DFT results

| Crystal | Space group | Case | Theory | Remark | Result |
|---|---|---|---|---|---|
| InLu2 | P6_3/mmc | - | optB88-vdW | - | density of states within about 0.2 eV of the Fermi level 1.188 states/eV per atom |
| Ba2Pb2As2O | I4/mmm | on the lattice of Ba2Ca2As2O | SOGGA | - | density of states within about 0.2 eV of the Fermi level 0.144 states/eV per atom |
| SrCoSi | P4/nmm | - | DFT-LDA | - | density of states within about 0.2 eV of the Fermi level 0.571 states/eV per atom |
| Ag3In2La | Cmmm | - | SOGGA | - | density of states within about 0.2 eV of the Fermi level 0.423 states/eV per atom |
| Sn2Te6Ti | C2/m | - | LDA (VWN) | - | density of states within about 0.2 eV of the Fermi level 0.697 states/eV per atom |
| PdSn2 | Fm-3m | +1.5% uniaxial strain along [001] | HSE06 hybrid DFT | doubtful: the k-mesh, or the interpolation on it, may be too coarse | density of states within about 0.2 eV of the Fermi level 0.325 states/eV per atom; energy relative to the unstrained cell 0.098 meV/atom; uniaxial stress, positive in tension 0.413 GPa |
| Sr2Y | I4/mmm | cell parameters taken from Sr2Ca | OFR2 | doubtful | density of states within about 0.2 eV of the Fermi level 2.211 states/eV per atom |
| CuPbTi2 | P4/mmm | - | HSE06 hybrid DFT | - | density of states within about 0.2 eV of the Fermi level 0.680 states/eV per atom; mean Fermi velocity 3.759 10⁵ m/s |
| AgIn2NiPd | P3m1 | pressurized to 4 GPa | DFT-LDA | - | density of states within about 0.2 eV of the Fermi level 0.500 states/eV per atom |
| Bi2Te3-type In2Te3 | - | uniaxial [0001] strain of +2.4% | DFT-LDA | - | density of states within about 0.2 eV of the Fermi level 0.405 states/eV per atom; energy relative to the unstrained cell 2.097 meV/atom; uniaxial stress, positive in tension 0.878 GPa |
| CdPdSr | P-6m2 | - | r²SCAN+SOC | - | density of states within about 0.2 eV of the Fermi level 0.436 states/eV per atom |
| InRu2W | P4/mmm | - | WC | - | density of states within about 0.2 eV of the Fermi level 0.829 states/eV per atom; mean Fermi velocity 4.479 10⁵ m/s |
| Al5Rh4Ru | P4/mmm | - | LDA (VWN) | - | density of states within about 0.2 eV of the Fermi level 0.234 states/eV per atom |
| AuMo | Pmmn | - | HSE06 hybrid DFT | - | density of states within about 0.2 eV of the Fermi level 0.500 states/eV per atom; mean Fermi velocity 5.442 10⁵ m/s |
| MgCu3In2 | P-3m1 | - | HSE06 hybrid DFT | - | density of states within about 0.2 eV of the Fermi level 0.215 states/eV per atom |
| rutile IrO2 | - | uniaxial [100] strain of -1% | DFT-LDA | - | density of states within about 0.2 eV of the Fermi level 0.468 states/eV per atom; energy relative to the unstrained cell 0.300 meV/atom; uniaxial stress, positive in tension -0.823 GPa |